Relaxed structures from a DFT study of a Si vacancy near the interface of SiO2 on Si(111)

They can include metastable forms and reference structures, such as a clean host or a free molecule. Learned potentials proposed many of the starting structures, and made any amorphous part.

A periodic cell (H6O85Si181, charge -3, net moment 1 μB), relaxed in r2SCAN:
272
Lattice="11.5491 0 0 0 13.3358 0 -0.2515 0.7446 30.4363" pbc="T T T"
Si 9.534 3.689 0.567
Si 7.6 0.248 0.675
Si 11.453 0.338 0.705
Si 1.946 3.479 0.749
Si 9.576 10.321 0.703
Si 5.585 10.397 0.734
Si 3.742 0.465 0.797
Si 5.654 3.674 0.822
Si 0.045 6.998 0.778
Si 3.731 7.032 0.786
Si 7.611 6.922 0.874
Si 1.833 10.539 0.957
Si 7.632 2.528 1.394
Si 11.428 2.551 1.435
Si 7.575 9.226 1.381
Si 1.891 5.758 1.494
Si 9.614 5.872 1.492
Si 9.542 12.533 1.502
Si 5.642 12.592 1.528
Si 5.644 5.891 1.597
Si 11.498 9.246 1.551
Si 3.709 9.267 1.588
Si 3.826 2.558 1.78
Si 1.827 12.805 1.763
Si 0.063 2.222 3.794
Si 7.634 2.517 3.791
Si 9.646 5.777 3.849
Si 7.596 9.131 3.784
Si 1.87 5.761 3.862
Si 5.61 5.824 3.929
Si 3.699 9.341 3.934
Si 11.493 9.306 3.903
Si 5.663 12.518 3.893
Si 9.527 12.473 3.868
Si 3.598 2.245 4.05
Si 1.802 0.248 4.244
Si 5.712 1.409 4.634
Si 9.544 1.382 4.577
Si -0.009 4.524 4.599
Si 7.633 4.75 4.583
Si 1.83 8.049 4.608
Si 5.628 8.103 4.636
Si 9.579 8.06 4.596
Si 7.591 11.347 4.598
Si 0.049 11.627 4.623
Si 3.734 4.564 4.678
Si 3.592 11.676 4.672
Si 1.831 1.155 6.76
Si 9.557 1.335 6.95
Si 7.63 4.683 6.948
Si 5.704 1.333 6.989
Si -0.047 4.631 6.95
Si 3.747 4.647 7.007
Si 1.842 8.018 6.962
Si 5.693 8.025 6.988
Si 9.541 8.006 6.965
Si 7.617 11.332 6.964
Si 3.776 11.372 7.002
Si 11.438 11.362 6.959
Si 1.84 3.414 7.661
Si 5.709 3.563 7.742
Si 9.55 3.56 7.728
Si 3.758 6.888 7.747
Si 11.479 6.875 7.728
Si 1.822 10.248 7.737
Si 3.749 0.244 7.795
Si 7.631 0.223 7.75
Si 11.47 0.222 7.786
Si 7.614 6.898 7.759
Si 5.689 10.242 7.775
Si 9.544 10.226 7.762
Si 1.851 3.514 10.042
Si 5.729 3.565 10.091
Si 9.554 3.569 10.083
Si -0.06 6.891 10.094
Si 3.773 6.89 10.098
Si 7.62 6.905 10.13
Si 1.826 10.215 10.093
Si 5.702 10.239 10.131
Si 9.55 10.231 10.128
Si 7.628 13.545 10.107
Si 11.443 13.552 10.138
Si 3.776 13.576 10.154
Si -0.085 2.448 10.874
Si 7.647 2.433 10.87
Si 3.796 2.484 10.878
Si 1.861 5.745 10.86
Si 5.689 5.773 10.898
Si 9.562 5.793 10.872
Si -0.088 9.1 10.928
Si 3.761 9.116 10.863
Si 7.63 9.132 10.92
Si 1.833 12.431 10.878
Si 5.705 12.455 10.929
Si 9.524 12.443 10.955
Si 7.667 2.428 13.222
Si -0.074 2.457 13.219
Si 3.818 2.515 13.226
Si 1.879 5.768 13.237
Si 9.583 5.799 13.223
Si 3.762 9.116 13.205
Si 1.826 12.41 13.223
Si 5.689 5.765 13.261
Si -0.1 9.094 13.31
Si 7.64 9.136 13.282
Si 5.707 12.454 13.295
Si 9.5 12.451 13.331
Si 1.894 1.335 13.83
Si 7.666 4.66 13.923
Si 5.698 8.01 13.941
Si 5.722 1.373 14.005
Si -0.049 4.668 14.008
Si 1.869 7.987 14.024
Si 3.768 11.319 14.006
Si 9.583 1.354 14.099
Si 9.515 7.977 14.125
Si 11.431 11.333 14.057
Si 3.773 4.697 14.169
Si 7.591 11.322 14.186
Si 1.941 1.318 16.116
Si 7.7 4.633 16.241
Si 5.699 8.014 16.26
Si 5.726 1.389 16.35
Si -0.012 4.681 16.358
Si 1.894 8.003 16.385
Si 3.745 11.31 16.353
Si 11.38 11.334 16.418
Si 9.619 1.38 16.495
Si 9.483 7.92 16.524
Si 3.78 4.71 16.618
Si 7.552 11.304 16.61
Si 3.814 13.551 17.017
Si 1.826 3.426 17.136
Si 5.807 3.616 17.149
Si 1.774 10.242 17.074
Si 0.082 13.594 17.056
Si 9.624 3.649 17.224
Si 7.457 6.764 17.153
Si -0.028 6.897 17.157
Si 7.621 13.62 17.157
Si 3.862 7.024 17.304
Si 5.561 10.127 17.27
Si 9.498 10.14 17.306
H 3.772 13.574 18.499
O 1.537 2.977 18.728
O 6.924 6.449 18.721
O 1.668 10.272 18.718
O 0.549 13.763 18.653
O 7.439 0.518 18.793
O 6.135 3.852 18.771
O 9.733 3.879 18.878
O 4.142 7.414 18.923
O 5.246 9.83 18.898
O 9.561 9.941 18.97
Si 1.207 1.614 19.535
Si 0.159 6.803 19.483
Si 6.564 5.151 19.646
H 1.185 5.82 19.906
Si 4.539 8.705 19.854
O 10.239 6.265 20.031
O 0.593 8.264 20.116
Si 1.616 9.534 20.139
O 7.974 11.667 20.113
Si 9.521 4.806 20.196
Si 8.037 13.275 20.154
O 2.549 1.083 20.271
Si 8.907 10.375 20.377
O 9.555 13.773 20.354
O 7.928 4.876 20.476
O 3.139 9.162 20.537
O 0.146 1.9 20.722
O 5.318 5.365 20.682
O 7.992 9.235 21.067
O 5.53 8.489 21.151
O 1.116 10.63 21.213
Si 10.657 0.888 21.435
O 10.05 10.725 21.45
O 7.212 13.813 21.405
O 4.778 1.419 21.549
O 10.154 4.154 21.519
Si 3.177 1.474 21.694
O -0.128 12.898 21.948
Si -0.107 11.284 22.018
O 2.716 2.971 22.127
Si 6.71 9.166 22.055
Si 5.193 5.515 22.286
Si 6.045 0.898 22.393
O 10.027 1.774 22.648
O 1.399 6.872 22.621
O 6.322 10.642 22.608
O 6.636 6.102 22.695
O 3.947 6.453 22.767
Si 10.433 3.342 22.869
O 2.669 13.786 22.853
H 0.64 7.325 22.993
O 5.113 4.112 23.091
O 0.424 3.426 23.263
O 5.584 12.999 23.298
O 6.621 2.028 23.378
Si 1.993 3.397 23.52
O 7.091 8.418 23.465
Si 2.563 6.364 23.63
O 0.028 10.833 23.552
Si 6.057 11.587 23.89
Si 7.016 6.904 24.03
O 9.678 4.018 24.112
O 2.443 4.823 24.063
Si 5.996 3.282 24.16
Si 2.29 0.719 24.415
O 8.426 6.343 24.628
O 2.369 2.311 24.655
O 0.768 13.615 24.676
O 7.22 4.081 24.815
O 4.838 11.064 24.805
H 9.883 13.082 24.847
O 2.318 10.9 24.945
O 7.348 11.786 24.86
O 2.399 7.149 25.045
Si 0.739 10.594 24.971
Si 8.647 4.778 25.07
O 5.796 6.639 25.085
O 0.615 9.03 25.303
O 5.032 2.837 25.371
O 3.33 13.262 25.362
Si 3.566 11.675 25.597
Si 11.116 13.078 25.629
O 0.029 11.567 26.046
Si 1.503 7.958 26.127
Si 7.554 12.033 26.459
O 9.119 4.687 26.607
Si 5.744 6.27 26.676
O 7.538 13.604 26.824
O 10.93 0.665 26.924
Si 5.066 3.247 26.942
O 8.956 11.354 26.903
O 5.786 4.699 27.028
O 0.375 7.172 27.003
O 7.082 6.985 27.182
O 2.521 8.631 27.186
O 3.773 11.456 27.184
O 4.39 6.815 27.337
O 6.37 11.333 27.271
O 3.6 3.332 27.576
O 5.874 2.113 27.741
O 8.423 2.491 27.799
O 10.9 3.155 27.833
O 10.636 9.42 27.772
O 1.543 1.805 27.885
Si 9.403 3.754 27.914
Si 7.289 1.382 27.98
O 4.953 9.254 27.984
Si 5.04 10.865 28.023
Si -0.049 1.664 28.056
O 9.499 7.093 28.122
Si 10.93 7.845 28.112
Si 3.8 8.131 28.055
Si 9.308 10.307 28.092
O 8.067 9.26 28.172
Si 7.99 7.651 28.31
Si 2.66 2.651 28.701
O 9.197 4.507 29.325
O 7.329 0.75 29.455
O 11.1 1.032 29.478
O 9.444 11.108 29.474
O 5.068 11.358 29.538
O 3.478 1.579 29.599
O 1.965 3.839 29.571
O 0.035 7.726 29.567
O 3.392 7.812 29.562
O 7.283 7.292 29.693
H 5.248 4.437 29.772
H 1.589 11.419 29.9

A periodic cell (H6O85Si181, charge -3, net moment 1 μB), relaxed in r2SCAN:
272
Lattice="11.5491 0 0 0 13.3358 0 -0.2515 0.7446 30.4363" pbc="T T T"
Si 9.403 3.571 0.564
Si 7.538 0.177 0.69
Si 11.384 0.251 0.725
Si 1.783 10.242 0.71
Si 9.53 10.231 0.698
Si 5.551 10.32 0.713
Si 11.515 6.849 0.755
Si 3.684 6.881 0.768
Si 3.668 0.343 0.899
Si 1.822 3.403 0.867
Si 7.531 6.788 0.867
Si 5.407 3.458 1.111
Si 7.504 2.43 1.448
Si 7.524 9.123 1.358
Si 11.298 2.479 1.478
Si 9.536 5.754 1.489
Si 3.691 9.119 1.509
Si 11.437 9.09 1.49
Si 9.478 12.447 1.501
Si 1.762 12.452 1.511
Si 1.83 5.682 1.552
Si 5.569 5.746 1.632
Si 5.604 12.505 1.558
Si 3.501 2.338 2.123
Si 0.015 2.379 3.833
Si 7.556 2.427 3.827
Si 11.453 9.146 3.842
Si 7.575 9.153 3.766
Si 1.824 5.742 3.911
Si 9.553 5.797 3.851
Si 3.756 9.138 3.864
Si 5.638 12.489 3.912
Si 9.544 12.477 3.853
Si 1.843 12.731 3.88
Si 5.626 5.763 3.962
Si 3.399 2.259 4.497
Si -0.006 11.402 4.535
Si 9.546 1.403 4.552
Si 11.425 4.609 4.595
Si 7.614 4.671 4.596
Si 1.828 8.002 4.604
Si 5.677 8.02 4.631
Si 9.505 8.046 4.58
Si 3.664 11.381 4.577
Si 7.597 11.373 4.595
Si 5.604 1.374 4.719
Si 3.713 4.621 4.773
Si 2.137 1.54 6.636
Si 9.637 1.399 6.904
Si -0.031 4.713 6.949
Si -0.024 11.424 6.89
Si 3.794 11.412 6.943
Si 5.823 1.372 7.038
Si 7.671 4.726 6.957
Si 1.873 8.065 6.958
Si 5.74 8.094 6.984
Si 9.574 8.076 6.951
Si 7.663 11.386 6.956
Si 3.817 4.789 7.082
Si 0.119 0.366 7.522
Si 3.845 0.311 7.737
Si 9.595 3.611 7.732
Si -0.048 6.943 7.728
Si 1.866 10.294 7.726
Si 9.608 10.309 7.732
Si 7.749 0.266 7.757
Si 1.905 3.621 7.752
Si 5.756 3.622 7.764
Si 3.814 7.008 7.786
Si 7.656 6.958 7.756
Si 5.723 10.315 7.752
Si 0.025 0.312 9.963
Si 3.824 0.296 10.11
Si 7.7 0.265 10.102
Si 1.895 3.615 10.103
Si 5.777 3.623 10.104
Si 9.598 3.622 10.082
Si -0.025 6.957 10.092
Si 3.818 6.969 10.126
Si 7.664 6.962 10.123
Si 1.869 10.273 10.082
Si 5.741 10.299 10.111
Si 9.607 10.301 10.098
Si -0.035 2.498 10.848
Si 1.888 12.496 10.842
Si 3.843 2.537 10.87
Si 7.696 2.487 10.872
Si 1.899 5.837 10.89
Si 5.734 5.836 10.902
Si 9.604 5.848 10.869
Si -0.047 9.163 10.92
Si 3.804 9.191 10.874
Si 7.68 9.198 10.891
Si 5.759 12.516 10.9
Si 9.64 12.531 10.87
Si -0.036 2.495 13.199
Si 7.707 2.478 13.22
Si 3.857 2.56 13.219
Si 9.621 5.85 13.218
Si 3.799 9.178 13.212
Si 1.865 12.467 13.197
Si 1.913 5.834 13.255
Si 5.728 5.818 13.262
Si -0.064 9.148 13.301
Si 7.682 9.191 13.256
Si 5.745 12.509 13.27
Si 9.575 12.518 13.269
Si 1.932 1.385 13.822
Si 7.705 4.711 13.919
Si 5.739 8.066 13.926
Si 5.762 1.421 13.997
Si -0.013 4.711 13.994
Si 1.904 8.053 14.032
Si -0.073 11.387 14.042
Si 3.806 11.38 14.001
Si 9.623 1.401 14.088
Si 9.55 8.029 14.113
Si 7.648 11.384 14.131
Si 3.81 4.744 14.16
Si 1.968 1.357 16.107
Si 7.731 4.673 16.235
Si 5.728 8.053 16.244
Si 5.758 1.426 16.341
Si 0.014 4.715 16.347
Si 1.916 8.053 16.389
Si 3.769 11.357 16.354
Si 11.406 11.375 16.404
Si 9.645 1.416 16.486
Si 9.504 7.962 16.516
Si 3.807 4.743 16.607
Si 7.582 11.349 16.565
Si 0.107 13.63 17.041
Si 3.843 13.598 17.014
Si 1.851 3.46 17.132
Si 5.837 3.651 17.135
Si 7.478 6.802 17.15
Si -0.007 6.934 17.144
Si 1.796 10.288 17.083
Si 9.651 3.684 17.218
Si 7.648 13.652 17.151
Si 3.885 7.057 17.279
Si 5.591 10.165 17.25
Si 9.515 10.185 17.287
H 3.802 13.635 18.496
O 0.571 0.457 18.639
O 1.559 3.006 18.724
O 6.934 6.481 18.714
O 1.67 10.325 18.727
O 7.456 0.525 18.79
O 6.171 3.877 18.757
O 9.76 3.903 18.873
O 4.166 7.438 18.898
O 5.289 9.851 18.881
O 9.547 9.998 18.952
Si 1.222 1.642 19.527
Si 0.196 6.82 19.468
Si 6.583 5.177 19.638
Si 4.572 8.723 19.829
H 1.231 5.837 19.866
O 10.284 6.278 20.036
O 0.636 8.279 20.104
Si 1.645 9.56 20.137
Si 9.547 4.826 20.194
O 7.956 11.69 20.16
Si 8.041 13.3 20.165
O 2.558 1.102 20.269
O 9.568 13.774 20.348
Si 8.908 10.401 20.375
O 7.953 4.915 20.463
O 3.177 9.195 20.51
O 0.154 1.917 20.711
O 5.327 5.363 20.669
O 5.558 8.467 21.121
O 8.016 9.239 21.061
O 1.142 10.623 21.243
O 7.229 0.547 21.408
Si 10.676 0.892 21.422
O 10.07 10.74 21.428
O 10.159 4.162 21.521
O 4.777 1.424 21.557
Si 3.176 1.477 21.701
O -0.099 12.904 21.927
Si 6.729 9.138 22.04
Si -0.094 11.29 22.018
O 2.703 2.966 22.148
Si 5.189 5.495 22.276
Si 6.038 0.892 22.402
O 10.045 1.77 22.639
O 1.387 6.784 22.585
O 6.311 10.599 22.599
O 6.637 6.07 22.684
O 3.939 6.43 22.761
O 2.67 13.777 22.849
Si 10.43 3.341 22.869
H 0.605 7.208 22.944
O 5.105 4.088 23.075
O 0.414 3.451 23.287
O 5.585 12.953 23.253
O 7.108 8.381 23.446
O 6.561 1.985 23.456
Si 1.983 3.389 23.545
Si 2.552 6.336 23.622
O 0.001 10.848 23.559
Si 6.038 11.548 23.873
Si 7.015 6.87 24.02
O 9.641 3.984 24.107
O 2.461 4.803 24.1
Si 5.947 3.274 24.188
Si 2.274 0.694 24.409
O 8.415 6.308 24.638
O 2.338 2.284 24.669
O 0.755 13.576 24.652
O 7.184 4.06 24.832
O 4.803 11.041 24.776
O 7.322 11.732 24.855
H 9.859 13.113 24.908
O 2.346 7.159 25.011
Si 0.702 10.587 24.98
O 2.286 10.873 24.953
Si 8.62 4.74 25.077
O 5.78 6.595 25.055
O 0.555 9.026 25.312
O 4.96 2.895 25.407
O 3.311 13.236 25.358
Si 3.542 11.646 25.588
Si 11.118 13.083 25.649
Si 1.436 7.931 26.112
O 0.001 11.562 26.063
Si 7.509 11.93 26.463
O 9.086 4.625 26.613
Si 5.712 6.269 26.654
O 11.005 0.689 26.935
O 8.917 11.26 26.905
O 7.447 13.49 26.861
Si 5.051 3.264 26.988
O 0.303 7.114 26.955
O 5.782 4.713 27.077
O 7.019 7.045 27.148
O 2.434 8.577 27.21
O 6.335 11.163 27.231
O 3.755 11.419 27.173
O 4.33 6.805 27.254
O 5.893 2.115 27.73
O 8.468 2.355 27.727
O 3.612 3.329 27.686
O 10.603 9.344 27.813
O 10.893 3.162 27.89
Si 9.359 3.68 27.914
Si 7.272 1.321 27.975
O 1.554 1.811 28.034
Si 4.997 10.806 28.032
Si -0.045 1.672 28.113
O 9.433 7.024 28.109
Si 10.877 7.754 28.103
Si 3.714 8.052 28.065
O 4.837 9.204 28.094
Si 9.286 10.251 28.122
Si 7.936 7.604 28.328
O 8.045 9.215 28.285
Si 2.681 2.663 28.831
O 9.034 4.403 29.318
O 7.292 0.731 29.465
O 11.025 1.016 29.497
O -0.007 7.558 29.546
O 3.325 7.6 29.544
O 9.435 11.1 29.474
O 5.077 11.377 29.521
H 1.558 10.899 29.649
O 1.987 3.839 29.708
O 7.2 7.182 29.679
O 3.51 1.619 29.75
H 4.817 4.141 30.092

A periodic cell (H6O85Si181, charge -3, net moment 1 μB), relaxed in r2SCAN:
272
Lattice="11.5491 0 0 0 13.3358 0 -0.2515 0.7446 30.4363" pbc="T T T"
Si 9.4 3.592 0.559
Si 7.535 0.191 0.695
Si 11.382 0.269 0.739
Si 9.527 10.246 0.698
Si 1.778 10.285 0.748
Si 5.547 10.339 0.715
Si 3.681 6.9 0.767
Si 11.515 6.867 0.753
Si 3.661 0.365 0.925
Si 1.819 3.423 0.867
Si 7.531 6.807 0.863
Si 5.412 3.478 1.107
Si 7.505 2.446 1.449
Si 7.521 9.141 1.357
Si 11.292 2.501 1.47
Si 9.535 5.773 1.487
Si 3.687 9.139 1.511
Si 11.433 9.107 1.494
Si 9.475 12.46 1.506
Si 1.828 5.701 1.551
Si 5.57 5.767 1.627
Si 1.752 12.492 1.578
Si 5.598 12.521 1.566
Si 3.506 2.372 2.125
Si 0.035 2.384 3.816
Si 7.57 2.435 3.828
Si 9.556 5.797 3.849
Si 11.44 9.135 3.845
Si 7.575 9.168 3.766
Si 1.826 5.758 3.909
Si 3.751 9.151 3.866
Si 5.624 12.503 3.92
Si 9.535 12.483 3.859
Si 5.646 5.792 3.954
Si 1.797 12.725 3.964
Si 3.442 2.339 4.496
Si 9.564 1.41 4.552
Si 11.433 4.611 4.591
Si 7.619 4.675 4.596
Si 1.824 8.012 4.607
Si 5.679 8.041 4.632
Si 9.495 8.041 4.584
Si 3.653 11.39 4.597
Si 7.586 11.384 4.601
Si 11.51 11.377 4.555
Si 5.616 1.389 4.725
Si 3.734 4.674 4.769
Si 2.145 1.487 6.57
Si 9.642 1.392 6.905
Si -0.024 4.702 6.945
Si -0.036 11.411 6.907
Si 5.824 1.368 7.043
Si 7.673 4.721 6.958
Si 1.871 8.06 6.962
Si 5.74 8.087 6.986
Si 9.572 8.067 6.954
Si 3.796 11.399 6.957
Si 7.659 11.38 6.962
Si 3.815 4.784 7.082
Si 0.121 0.354 7.523
Si 3.845 0.301 7.732
Si 1.91 3.58 7.717
Si 9.599 3.605 7.729
Si -0.048 6.932 7.727
Si 1.862 10.286 7.733
Si 9.6 10.297 7.743
Si 7.752 0.262 7.758
Si 5.757 3.618 7.764
Si 3.812 7.001 7.789
Si 7.655 6.95 7.759
Si 5.725 10.304 7.761
Si 0.02 0.302 9.963
Si 3.821 0.291 10.105
Si 7.699 0.26 10.102
Si 1.895 3.6 10.076
Si 5.776 3.618 10.103
Si 9.598 3.616 10.079
Si -0.027 6.949 10.091
Si 3.815 6.963 10.128
Si 7.662 6.955 10.126
Si 1.865 10.267 10.087
Si 5.739 10.291 10.117
Si 9.601 10.293 10.106
Si -0.034 2.491 10.842
Si 1.885 12.491 10.842
Si 3.84 2.531 10.865
Si 7.695 2.482 10.871
Si 1.897 5.822 10.878
Si 5.732 5.83 10.903
Si 9.602 5.842 10.869
Si -0.05 9.154 10.922
Si 3.8 9.184 10.878
Si 7.676 9.19 10.899
Si 5.756 12.511 10.897
Si 9.637 12.525 10.873
Si -0.036 2.49 13.194
Si 7.706 2.474 13.219
Si 3.855 2.554 13.214
Si 1.911 5.824 13.246
Si 9.618 5.845 13.218
Si 3.796 9.172 13.214
Si 1.863 12.462 13.196
Si 5.725 5.813 13.262
Si -0.067 9.141 13.303
Si 7.678 9.184 13.261
Si 5.743 12.504 13.268
Si 9.572 12.512 13.271
Si 1.93 1.38 13.82
Si 7.702 4.706 13.92
Si 5.736 8.06 13.929
Si 5.76 1.416 13.995
Si -0.015 4.705 13.992
Si 1.901 8.043 14.029
Si -0.075 11.381 14.041
Si 3.804 11.376 14.001
Si 9.622 1.396 14.086
Si 9.547 8.023 14.117
Si 7.644 11.379 14.132
Si 3.807 4.738 14.157
Si 1.966 1.353 16.105
Si 7.728 4.669 16.237
Si 5.725 8.049 16.246
Si 5.755 1.422 16.339
Si 0.011 4.71 16.345
Si 1.913 8.046 16.387
Si 3.767 11.353 16.353
Si 11.404 11.371 16.403
Si 9.644 1.412 16.484
Si 9.502 7.959 16.521
Si 3.805 4.739 16.604
Si 7.577 11.345 16.565
Si 0.105 13.627 17.041
Si 3.84 13.594 17.014
Si 1.849 3.457 17.129
Si 5.833 3.647 17.134
Si -0.01 6.928 17.144
Si 1.794 10.282 17.081
Si 7.645 13.648 17.149
Si 9.649 3.679 17.218
Si 7.474 6.797 17.152
Si 3.882 7.052 17.279
Si 5.587 10.161 17.252
Si 9.512 10.184 17.288
H 3.8 13.632 18.495
O 0.57 0.455 18.638
O 1.559 3.004 18.721
O 6.928 6.476 18.716
O 1.671 10.318 18.725
O 7.453 0.521 18.787
O 6.163 3.872 18.757
O 9.759 3.898 18.873
O 4.161 7.432 18.899
O 5.283 9.846 18.882
O 9.542 10.008 18.954
Si 1.221 1.64 19.525
Si 0.19 6.816 19.468
Si 6.577 5.17 19.639
Si 4.567 8.718 19.831
H 1.223 5.833 19.873
O 10.277 6.274 20.034
O 0.628 8.276 20.101
Si 1.641 9.554 20.135
Si 9.542 4.822 20.193
O 7.948 11.694 20.174
Si 8.037 13.304 20.165
O 2.556 1.102 20.27
O 9.568 13.772 20.343
Si 8.902 10.405 20.378
O 7.948 4.907 20.46
O 3.172 9.188 20.513
O 0.152 1.918 20.708
O 5.323 5.355 20.672
O 5.555 8.464 21.122
O 8.011 9.239 21.059
O 1.137 10.621 21.238
O 7.229 0.569 21.403
Si 10.675 0.892 21.418
O 10.065 10.74 21.433
O 10.154 4.161 21.522
O 4.773 1.431 21.558
Si 3.173 1.482 21.7
O -0.099 12.904 21.922
Si 6.727 9.134 22.04
Si -0.096 11.29 22.016
O 2.698 2.972 22.143
Si 5.187 5.492 22.279
Si 6.035 0.897 22.401
O 10.042 1.766 22.636
O 1.392 6.809 22.586
O 6.309 10.593 22.604
O 6.637 6.063 22.685
O 3.941 6.433 22.762
Si 10.426 3.337 22.867
H 0.61 7.232 22.945
O 2.666 13.784 22.851
O 5.099 4.088 23.084
O 5.587 12.949 23.239
O 0.41 3.448 23.284
O 7.11 8.375 23.444
O 6.552 1.983 23.466
Si 1.979 3.395 23.54
Si 2.552 6.346 23.621
O 0.003 10.854 23.557
Si 6.038 11.551 23.872
Si 7.016 6.866 24.019
O 9.637 3.976 24.108
O 2.449 4.812 24.093
Si 5.942 3.274 24.197
Si 2.275 0.704 24.411
O 8.416 6.304 24.637
O 2.341 2.295 24.666
O 0.756 13.588 24.662
O 7.182 4.058 24.838
O 4.804 11.049 24.778
O 7.321 11.741 24.854
H 9.86 13.126 24.911
O 2.352 7.164 25.014
Si 0.704 10.595 24.978
O 2.287 10.885 24.954
Si 8.62 4.736 25.078
O 5.782 6.593 25.056
O 0.56 9.033 25.309
O 4.958 2.901 25.419
O 3.315 13.246 25.358
Si 3.544 11.656 25.59
Si 11.118 13.091 25.655
Si 1.442 7.94 26.112
O 0 11.567 26.061
Si 7.508 11.938 26.463
O 9.089 4.625 26.613
Si 5.715 6.276 26.657
O 11.003 0.686 26.949
O 8.917 11.272 26.904
O 7.442 13.497 26.865
Si 5.052 3.272 27
O 0.307 7.125 26.956
O 5.784 4.721 27.085
O 7.023 7.055 27.145
O 2.44 8.589 27.207
O 6.334 11.169 27.229
O 3.755 11.429 27.175
O 4.335 6.818 27.256
O 5.89 2.122 27.741
O 8.464 2.36 27.733
O 3.615 3.34 27.702
O 10.605 9.357 27.811
O 10.889 3.161 27.902
Si 9.358 3.684 27.916
Si 7.269 1.326 27.982
O 1.556 1.824 28.028
Si 4.997 10.819 28.035
Si -0.042 1.673 28.121
O 9.437 7.035 28.104
Si 10.88 7.766 28.1
Si 3.716 8.063 28.066
O 4.837 9.217 28.104
Si 9.287 10.262 28.122
Si 7.939 7.614 28.325
O 8.048 9.225 28.284
Si 2.676 2.672 28.838
O 9.029 4.417 29.314
O 7.29 0.734 29.472
O 11.048 1.014 29.51
O -0.006 7.571 29.545
O 3.321 7.61 29.543
O 9.436 11.112 29.474
O 5.078 11.396 29.522
O 1.983 3.852 29.71
O 7.205 7.194 29.676
H 1.55 10.988 29.686
O 3.487 1.623 29.769
H 4.825 4.158 30.086
